First-principles data

- clean Cu(100) surface, one impact of a neutral 50 eV Ar atom, incidence ⊥ surface, two top-layer Cu atoms 0.95 and 1.75 Å off the incident axis, slab T = 0 K, depth from the top host atom (+ below, − above): r2SCAN molecular dynamics (remark: one trajectory, not a mean) kinetic energy of the slab (at 22.8 fs) 7.98 eV, kinetic energy of the slab (at 29.3 fs) 18.23 eV, kinetic energy of the slab (at 103.9 fs) 18.94 eV, kinetic energy of the slab (at 185.5 fs) 11.14 eV, kinetic energy of the slab (at 242.4 fs) 9.08 eV, kinetic energy of the slab (at 327.8 fs) 8.78 eV
- reconstructed clean β-Si3N4(0001), one impact of a neutral 50 eV Ar atom, incident at 75° from the normal, on a line that passes 0.98 Å from N at the top and 1.38 Å from Si 0.6 Å below the top, slab at 0 K, depths below the host's highest atom, negative above it: r2SCAN molecular dynamics (remark: one trajectory, not a mean) kinetic energy of the slab (at 25.9 fs) 0.01 eV, kinetic energy of the slab (at 30.1 fs) 0.02 eV, kinetic energy of the slab (at 53.9 fs) 2.97 eV, kinetic energy of the slab (at 75 fs) 3.99 eV, kinetic energy of the slab (at 99.2 fs) 4.68 eV, kinetic energy of the slab (at 128.1 fs) 5.42 eV
- dimerized Si(100) (2×1) with a single Br chemisorbed on every dimer atom, one impact of a neutral 25 eV He atom, vertical incidence, aimed 0.1 Å from the highest Si, line passing 0.77 Å from an Br at z = +2.1 Å and 0.10 Å from an Si at z = 0 (z up from the top), slab 0 K, depth below the host's top atom, negative above: r2SCAN molecular dynamics (remark: one trajectory, not a mean) kinetic energy of the slab (at 144.7 fs) 3.17 eV
- hydroxylated monoclinic HfO2(-111), with 2.3 terminal OH and 2.3 bridging OH per nm², after 3.1 exchanges per nm² of OH for Cl, one impact of a neutral 50 eV Ar atom, incident along the normal, aimed at a point 0.1 Å from the highest Hf atom, on a line that passes 1.87 Å from O at the top and 0.10 Å from Hf 1.0 Å below the top, slab at 0 K, depths below the host's highest atom, negative above it: r2SCAN molecular dynamics (remark: the pseudopotentials make the closest collision's repulsion too high; the total energy wasn't well conserved; one trajectory, not a mean) kinetic energy of the slab (at 416.9 fs) 8.51 eV
- bare W(110), one impact of a neutral 5 eV F atom, incident along the normal, on a line that passes 0.87 Å from W at the top and 0.84 Å from W 2.1 Å below the top, slab at 0 K, depths below the host's highest atom, negative above it: r2SCAN molecular dynamics (remark: one trajectory, not a mean) kinetic energy of the slab (at 221.1 fs) 1.27 eV
- α-cristobalite SiO2(101) at 4.9 single silanols nm⁻² after addition of HF (2.5 nm⁻²), one impact of a neutral 25 eV Ar atom, polar angle 0°, aim 0.1 Å from highest Si, trajectory clearing F at 0.4 Å above the top by 0.65 Å and Si at 1.1 Å below the top by 0.10 Å, T_slab = 0 K, depth origin at the host's highest atom, positive downward: r2SCAN molecular dynamics (remark: the total energy wasn't well conserved; one trajectory, not a mean) kinetic energy of the slab (at 562.6 fs) 2.71 eV
- molybdenum (110) with 0.5 monolayer of adsorbed oxygen in threefold hollow sites, forming a (2×1) superstructure, one impact of a neutral 50 eV Ar atom, incident 75° off normal, on a line 1.77 Å from O 1.1 Å above the top and 0.94 Å from O 1.1 Å above the top, slab at 0 K, depth measured down from the highest host atom, negative above it: r2SCAN molecular dynamics (remark: one trajectory, not a mean) kinetic energy of the slab (at 0.8 fs) 0.00 eV, kinetic energy of the slab (at 5 fs) 0.00 eV, kinetic energy of the slab (at 9.2 fs) 0.00 eV, kinetic energy of the slab (at 13.4 fs) 0.00 eV, kinetic energy of the slab (at 17.6 fs) 0.00 eV, kinetic energy of the slab (at 21.7 fs) 0.00 eV